Calculated properties

r²SCAN+rVV10 predicts that layered hexagonal (held flat) AlN with In on 8.33% of the cation sites and Lu on 8.33% of the cation sites (stress-free, one quasi-random Al40In4Lu4N48 cell) has an average Bader charge of Al of 2.52 e, an average Bader charge of In of 1.65 e, an average Bader charge of Lu of 1.93 e and an average Bader charge of N of -2.39 e. ωB97M-V/SMD//B3LYP-D4 predicts that the second transition state for Zr–O bond cleavage by aqueous F⁻ in the ZrO2 cluster model Zr(OH)3-OZr(OH)3 (4 further explicit waters, etchant at 1 mol/L, a path on which the metal first binds the new group; at this point: Zr-O breaks) has a bond order (Wiberg) of the Zr–O linkage to the departing fragment of 0.10, an IAO partial charge of the central Zr of 1.74 e and an IAO charge on the leaving O of -0.86 e. PBEsol ΔSCF on r²SCAN+rVV10 geometries predicts that a C atom (in C2H5N; bonded to 3 H and N) of the adsorbed product of the step NMe2* → MeN=CH2* + H* (earlier: NMe2 is adsorbed alone) on bare Ir(111) (coverage 0.98 per nm²) (remark: not checked against measurements; the product may have lower forms) has a core-level C 1s binding-energy shift (relative to C bonded to 3 H and N in gaseous HNMe2, after adding the adsorbate-free surface's work function) of -0.85 eV. LAK on r²SCAN geometries gives an H atom (neighbours In at 1.73 Å (which has 6 O), In at 2.19 Å (5 O); nearest O at 2.33 and 2.50 Å) at an O vacancy with one H 2.8 Å away (charge -1; as H on metal; the missing O was bonded to 3 In; the metals nearest to the vacant site are In at 1.5 Å, In at 1.9 Å, In at 2.3 Å, In at 2.8 Å and In at 3.4 Å) in amorphous In-Zn-O with In:Zn = 5:1 (remark: such values missed their lab check, which had only other elements; a learned potential made the glass; metals trap two of the electrons, and in HSE06 such forms are almost never as stable as charge +1) a ²H NMR quadrupolar coupling parameter C_Q of 0.075 MHz and an EFG asymmetry parameter η of 0.05. r²SCAN on r²SCAN+rVV10 geometries gives an F atom (bonded to Cl) of intact adsorbed ClF3 on bare MgO(100) (coverage 0.71 per nm²) (remark: at best metastable, as a reacted form is lower) a Bader effective charge of fluorine in the ground state of -0.46 e. r²SCAN with a full core hole predicts that an O atom (neighbours Zn at 1.94 Å (which has 4 O), Zn at 1.97 Å (4 O), Zn at 2.00 Å (4 O), In at 2.19 Å (4 O); 3.15 Å from the defect) at an O vacancy (charge 0; the missing O was bonded to 1 In and 3 Zn; nearest metals Zn at 1.6 Å, In at 1.6 Å, Zn at 2.2 Å, Zn at 2.8 Å and In at 3.3 Å) in amorphous In-Zn oxide (In:Zn = 1:2) (1 eV broadening, energy scale calibrated to ZnO's measured peak) (remark: not checked against measurements; a learned potential made the glass; it may ionize in a larger cell) has an absolute height of the 1st of 3 peaks in the oxygen K-edge absorption spectrum of 1.01 Mb, an oxygen K-edge photoabsorption cross section at peak 2 of 3 of 0.82 Mb and a σ_peak (O K-edge XAS, peak 3 of 3) of 0.81 Mb. r²SCAN gives an O atom (bonded to 1 In, 1 Ga and 2 Zn at 1.94 to 2.27 Å) in a-InGaZnO (In:Ga:Zn = 2:1:3) (no defects, quench #6) (remark: such values missed their lab check; a learned potential made the glass; the sign means little, as η is near 1) a NQCC C_Q for ¹⁷O of 1.97 MHz and an EFG asymmetry parameter η of 0.96. ωB97X-D3(BJ) gives the product complex of the gas-phase protolysis Ir(Me-amd)(CO)2 + HI → IrI(CO)2 + HMe-amd (singlet; HMe-amd: N,N'-dimethylacetamidine, Me-amd: N,N'-dimethylacetamidinate) an interatomic distance R(Ir-N) for the bond cleaved during the reaction of 2.11 Å, a MBO(Ir–N) for the bond broken during the reaction of 0.47, an interatomic distance R(H-I) for the bond cleaved during the reaction of 3.32 Å, a MBO(H–I) for the bond broken during the reaction of 0.00, an iridium–iodine distance for the bond that the reaction forms of 2.63 Å and an Ir-I Mayer bond order (bond formed by the reaction) of 0.76. r²SCAN ΔSCF predicts that an O atom (neighbours Ga at 1.88 Å (which has 3 O), Ga at 1.91 Å (5 O), In at 2.03 Å (6 O); 3.67 Å from the defect) at an O vacancy holding one H (charge -1; as H on metal; the missing O was bonded to 3 Ga; nearest metals Ga at 1.4 Å, Ga at 1.9 Å, Ga at 2.0 Å, Ga at 3.2 Å and Ga at 3.5 Å) in amorphous In-Ga-O with In:Ga = 1:5 (remark: not checked against measurements; a learned potential made the glass; metals trap two of the electrons, and in HSE06 such forms are almost never as stable as charge +1; without the cell's charged background, about 0.2 eV higher per unit of positive charge) has a core-electron binding energy shift ΔCEBE of O 1s from the O mean in the defect-free film of -0.50 eV. binary-encounter-Bethe (BEB) theory on G0W0 levels//ωB97X-D3(BJ) predicts that gaseous acac (name: the neutral radical of the acetylacetonato ligand) (remark: not checked against measurements) has a Maxwellian electron-impact ionization rate coefficient at Te = 2 eV of 2.1e-16 m³/s, a Maxwellian electron-impact ionization rate coefficient at Te = 3 eV of 2e-15 m³/s, a Maxwellian electron-impact ionization rate coefficient at Te = 5 eV of 1.5e-14 m³/s and a Maxwellian electron-impact ionization rate coefficient at Te = 10 eV of 8.8e-14 m³/s. HSEsol gives Nb on Ga's site in wurtzite GaN (P63mc) (in its lowest form at each charge) (remark: not checked against measurements) a relaxation volume of the defect with charge +2, electron chemical potential at the VBM of 6.3 Å³, a relaxation volume at charge +2, Fermi level at the bottom of the conduction band of 18.0 Å³, a biaxial strain coefficient of the formation energy ((001) plane, tensile strain positive) in charge state +2, Fermi energy at the valence-band maximum of -216 meV/% and a strain sensitivity of the charged-state formation energy at the VBM, q = +2, uniaxial tensile stress along [100], signed per unit tensile strain of -72 meV/%. r²SCAN predicts that an O atom (bonded to 3 In and 1 Ga; 2.72 Å from the defect) at an O vacancy with one H 3.7 Å away (charge -1; as H on metal; the missing O was bonded to 1 In, 1 Ga and 2 Zn; the metals nearest to the vacant site are Ga at 1.2 Å, Ga at 1.7 Å, Ga at 2.8 Å, Zn at 3.0 Å and In at 3.3 Å) in amorphous InGaZnO4 (cooled at 3 K/ps) (remark: not checked against measurements; a learned potential made the glass; it may ionize in a larger cell; metals trap two of the electrons, and in HSE06 such forms are almost never as stable as charge +1; without the cell's charged background, about 0.2 eV higher per unit of positive charge; with the core hole its sign may differ) has an initial-state O 1s core-level binding energy shift relative to the O average in the defect-free film of 0.31 eV and an initial-state O 1s core-level binding energy shift relative to the same atom in the defect-free structure of 0.10 eV. HSE06 ΔSCF on r²SCAN geometries predicts that Be substituting for In neighboring O substituting for P in zinc-blende indium phosphide (F-43m, no. 216) (charge +2, atom: Be with 1 O at 1.50 Å and 2 P at 2.14 Å, part of the defect) (remark: such values missed their lab check, which had only other elements; one k-point can split like atoms by about 0.3 eV) has a Be 1s XPS chemical shift vs. Be on the In site (q = -1) of 0.91 eV. r²SCAN predicts that an H atom (neighbours In at 1.81 Å (which has 5 O), Zn at 2.19 Å (4 O); nearest O at 2.47 and 2.59 Å) at interstitial H (charge -1; as H on metal; nearest metals In at 1.8 Å, Zn at 2.2 Å, Zn at 2.5 Å, In at 2.7 Å and In at 3.0 Å) in amorphous In-Zn-O with In:Zn = 2:1 (remark: such values missed their lab check, which had only other elements; a learned potential made the glass; usually not the lowest form at this charge; includes a lasting rearrangement of the glass) has a ²H NMR quadrupolar coupling parameter C_Q of 0.048 MHz and an EFG asymmetry parameter η of 0.03. optB88-vdW//rev-vdW-DF2 gives the HCOOH* → COOH* + H* step on the (111) facet of Rh precovered with 1.3 hfac per nm² (1.57 nm² cell, hfac: hexafluoroacetylacetonate) (remark: the same calculation in rev-vdW-DF2 missed its lab check on clean surfaces' barriers) an Ea from the adsorbed reactant of 0.53 eV and a reverse barrier referenced to the products adsorbed separately of 1.05 eV. LAK ΔSCF on r²SCAN geometries predicts that an O atom (neighbours Ga at 1.84 Å (which has 4 O), In at 2.11 Å (3 O), In at 2.13 Å (5 O); 1.97 Å from the defect) at an O vacancy with one H 3.4 Å away (charge -1; as H on metal; the missing O was bonded to 3 In and 1 Ga; the metals nearest to the vacant site are In at 1.5 Å, In at 2.0 Å, Ga at 2.2 Å, In at 3.3 Å and Ga at 3.6 Å) in amorphous In-Ga oxide (In:Ga = 1:1) (remark: not checked against measurements; a learned potential made the glass; metals trap two of the electrons, and in HSE06 such forms are almost never as stable as charge +1; without the cell's charged background, about 0.2 eV higher per unit of positive charge) has a core-electron binding energy shift ΔCEBE of O 1s from the O mean in the defect-free film of -0.33 eV. PBEsol on HSE06 geometries gives an O vacancy (charge 0; 0.9 Å into the amorphous SiO2 from the SiO2/HfO2 interface nearest the channel's upper face; nearest its centre are O at 2.4 Å, Hf at 2.5 Å and O at 2.5 Å) in a stack of HfO2/SiO2 on Si(001) (remark: atoms' shifts narrowly missed their lab check; one small model of the interface; includes a wider rearrangement of the stack; its carriers may lie in a trap of the stack's own; atoms move off their sites; a lower structure may be missing) an initial-state O 1s core-electron binding energy shift (ΔCEBE) induced by the defect on one atom lying 3.2 Å from its centre, the highest in value of 3 classes at that radius of 0.31 eV, an initial-state O 1s XPS shift produced by the defect at a single atomic site 3.4 Å from its center of 0.11 eV, an initial-state Si 2p XPS shift produced by the defect at a single atomic site 3.4 Å from its center of -0.01 eV, a defect-induced Si 2p XPS binding energy shift in the initial-state approximation for the one atom of the lower-valued of 2 types located 3.6 Å from the center of the defect of 0.03 eV and a defect-induced Si 2p XPS binding energy shift in the initial-state approximation for the one atom of the higher-valued of 2 types located 3.6 Å from the center of the defect of 0.16 eV. RPBE//r²SCAN+rVV10 gives the removal of one surface atom as CBr4(g) on H-terminated 4H-SiC(0001) (one H per top Si) with 6.1 H per nm² replaced by Br (0.98 nm^2 surface supercell) (remark: not checked against measurements; an upper bound; on the hexagonally stacked one of this polytype's two terraces) a ΔE_removal at the most favorable site found, with any ligands drawn from the surface of 11.35 eV. r²SCAN predicts that gallium interstitial close to the amorphous Al2O3/amorphous InGa3Zn2O8 interface (1.8 Å from interface 1 on the a-InGa3Zn2O8 side, q = +3: 4 O neighbours, q = +1: 3 O + 1 Zn neighbours) (remark: one site in one model; one charge is only metastable; the glass itself may hold the carrier; includes a wider rearrangement of the stack; not converged with the cell's size; an unsure charge correction; its depth differs with its charge; the same calculation in HSE06 missed its lab check) has a thermodynamic charge-state transition energy (+3/+2) measured from the valence band top of amorphous InGa3Zn2O8 of 2.35 eV and a thermodynamic charge-state transition energy (+3/+1) measured from the valence band top of amorphous InGa3Zn2O8 of 1.86 eV. transition-state theory on PBEsol with r²SCAN+rVV10's prefactor gives a single W adatom on Au-substituted Ru(0001) (Au in 1/4 of the top layer) (remark: not checked against measurements; the added element's arrangement is assumed; the prefactor is assumed, and may be tenfold off) an atomic exchange rate per path, adatom with surface atom, at 25 °C of 2.2e-29 s⁻¹, an atomic exchange rate per path, adatom with surface atom, at 100 °C of 3.8e-21 s⁻¹, an atomic exchange rate per path, adatom with surface atom, at 250 °C of 9.7e-12 s⁻¹ and an atomic exchange rate per path, adatom with surface atom, at 400 °C of 1.6e-06 s⁻¹. r²SCAN molecular dynamics gives a recoiling Sb atom in AlSb (F-43m) (bonded to 4 Al, 144-atom cell at 0 K, kicked about 3° off [100], 52° from pointing at a bonded neighbour, on a line that passes 2.0 Å from the Al atom 4.7 Å ahead, one trajectory after a recoil of 13.1 eV) a PKA displacement magnitude Δr(t = 76.56 fs) of 2.68 Å, a PKA displacement magnitude Δr(t = 114.23 fs) of 3.48 Å, a PKA displacement magnitude Δr(t = 172.66 fs) of 3.98 Å, a PKA displacement magnitude Δr(t = 255.45 fs) of 4.27 Å, a PKA displacement magnitude Δr(t = 382.06 fs) of 4.62 Å and a PKA displacement magnitude Δr(t = 576.85 fs) of 4.90 Å. PBEsol on rescaled r²SCAN geometries predicts that a freestanding nanowire (growth direction [001], diameter 1.51 nm) of titanium disilicide (TiSi2) (Cmcm, no. 63) (45-atom Ti15Si30 repeat unit) has a max. site magnetic moment of 0.23 μB, a lowest signed atom-resolved magnetic moment (positive along the largest moment) of -0.01 μB and a signed sum of atomic magnetic moments in the 45-atom cell of 0.70 μB. r²SCAN+rVV10 predicts that the band of the Si-Cl stretch of Cl bonded to Si (mixed with the Si-Si stretch of Si bonded to three Cl and Si; one mode per cell) at the reacting site after the step SiCl2(g) + Cl* → SiCl3* (at a surface Si atom) on Cl/Si(001)-(2×1) (supercell cross-section 2.4 nm²) (remark: the product may have lower forms) has a proportion of the band due to the named motion of 57 %. harmonic transition-state theory on rev-vdW-DF2 gives the reaction H2* → 2 H* on Si-terminated MnP-type RhSi(011) (axes b < a < c) precovered with 12.6 Si per nm² (cell cross-section 1.58 nm^2) (remark: this method missed its lab check on clean surfaces' barriers; the search may have missed a lower arrangement of the layer) a base-10 logarithm of the forward reaction rate constant in s⁻¹ at 200 °C of 3.4, a base-10 logarithm of the forward reaction rate constant in s⁻¹ at 300 °C of 4.4, a base-10 logarithm of the forward reaction rate constant in s⁻¹ at 400 °C of 5.1, a log10 of the reverse rate constant in s⁻¹ at 300 °C, per site at unit coverages of 2.8 and a log10 of the reactive sticking coefficient at 300 °C of -6.5.